Q: What does HISS give for H interstitial near the m-HfO2(001)/a-SiO2 interface (1.5 Å deep in the amorphous SiO2 measured from interface #1, number of bonds: 1 to O for charge +1 e, 1 to Hf and 1 to Si for charge -1 e) (remark: one site in one model; the same calculation in HSE06 missed its lab check)?
A: The transition level above valence band of monoclinic HfO2 (+1/-1) is 4.66 eV.